Calculated properties

Rb2AgH3 (Fmmm); r2SCAN+rVV10; mean atomic volume: 25.8 Å^3/atom
Ca$_{2}$Pt$_{9}$Ga$_{6}$ (No. 191); r2SCAN; mean atomic volume: 18.7 Å^3/atom
BaPb$_{3}$Te$_{4}$ (No. 65); r2SCAN+rVV10; mean atomic volume: 36.5 Å^3/atom
LaScGa$_{2}$ (No. 38); r2SCAN; mean atomic volume: 24.5 Å^3/atom